DFT results

* tetragonal Hg2ZnN2 in I4/mmm: PET-MAD-S 1.6 (machine-learned potential) G_VRH 21.99 GPa, E_VRH 61.04 GPa, elastic modulus C11 160.8 GPa, elastic modulus C12 82.52 GPa, elastic modulus C13 52.54 GPa, elastic modulus C33 132.5 GPa
* trigonal Mg6SeTe5 in P-3m1: PET-MAD-S 1.6 (machine-learned potential) G_VRH 32.47 GPa, E_VRH 79.63 GPa, elastic modulus C11 89.16 GPa, elastic modulus C12 26.18 GPa, elastic modulus C13 28.16 GPa, elastic modulus C33 92.73 GPa
* tetragonal Sr3TiO5 in I4/mcm: MACE-MPA-0 (machine-learned potential) G_VRH 36.84 GPa, E_VRH 94.40 GPa, elastic modulus C11 115.1 GPa, elastic modulus C12 34.27 GPa, elastic modulus C13 53.87 GPa, elastic modulus C33 143.1 GPa
* rhombohedral Al2NP in R-3m: MACE-MPA-0 (machine-learned potential) G_VRH 35.35 GPa, E_VRH 96.22 GPa, elastic modulus C11 146.3 GPa, elastic modulus C12 104.3 GPa, elastic modulus C13 74.85 GPa, elastic modulus C33 248.8 GPa
* MoSn2 in P6222: PET-OMAD-S (machine-learned potential) G_VRH 69.88 GPa, E_VRH 178.5 GPa, elastic modulus C11 225.7 GPa, elastic modulus C12 70.98 GPa, elastic modulus C13 90.25 GPa, elastic modulus C33 252.0 GPa
* MgSc2GeO6 in P21/c: PBEsol G_VRH 92.57 GPa, E_VRH 236.5 GPa, Poisson's ratio (Hill) 0.277, isotropic aggregate VP 7.980 km/s, transverse acoustic velocity vT in polycrystalline form 4.430 km/s
* CsPbI3 in Pm-3m, at 2 GPa: PET-MAD-S 1.6+D3(BJ) (machine-learned potential) G_VRH 9.60 GPa, E_VRH 25.61 GPa, elastic modulus C11 61.23 GPa, elastic modulus C12 7.76 GPa, elastic modulus C44 4.03 GPa, Poisson's ratio (Hill) 0.333
* Ti2S3Te in R-3m: SevenNet-l3i5 (machine-learned potential) G_VRH 19.52 GPa, E_VRH 51.18 GPa, elastic modulus C11 62.42 GPa, elastic modulus C12 29.53 GPa, elastic modulus C13 36.38 GPa, elastic modulus C33 83.15 GPa
* tetragonal LuBi2O4Cl in P4/mmm: MACE-MPA-0 (machine-learned potential) G_VRH 30.93 GPa, E_VRH 80.67 GPa, elastic modulus C11 155.4 GPa, elastic modulus C12 85.81 GPa, elastic modulus C13 31.39 GPa, elastic modulus C33 76.06 GPa
* trigonal GaAl2P3 in P3m1: GFN1-xTB (tight binding) G_VRH 36.89 GPa, E_VRH 93.45 GPa, elastic modulus C11 123.1 GPa, elastic modulus C12 42.74 GPa, elastic modulus C13 34.79 GPa, elastic modulus C33 129.6 GPa
* tetragonal calcium metatantalate in P42/mnm: SevenNet-0 (machine-learned potential) G_VRH 70.32 GPa, E_VRH 185.6 GPa, elastic modulus C11 226.1 GPa, elastic modulus C12 149.9 GPa, elastic modulus C13 115.1 GPa, elastic modulus C33 344.0 GPa
* TiIr2NiSi4 in Pm: SevenNet-l3i5 (machine-learned potential) (remark: doubtful: it relaxed to a cell whose proportions differ from the given one's by over 8%) G_VRH 44.61 GPa, E_VRH 124.8 GPa, Poisson's ratio (Hill) 0.399, isotropic aggregate VP 5.463 km/s, transverse acoustic velocity vT in polycrystalline form 2.240 km/s, Debye temperature from elastic wave velocities 312.6 K